{"formula": "ClFSr", "sg": "P4/nmm, tetragonal", "case": "cell parameters taken from SrFBr", "xc": "PBE", "average nearest-neighbour interatomic distance [Å]": 2.771, "mean distance d_avg of the 13 nearest atoms from the Cl site [Å]": 3.476}
{"formula": "Si5Sn3", "sg": "R3m, rhombohedral", "case": "cell parameters taken from Ge3Si5", "xc": "PBEsol", "average nearest-neighbour interatomic distance [Å]": 2.307, "mean distance d_avg of the 4 nearest atoms from the Sn site [Å]": 2.459}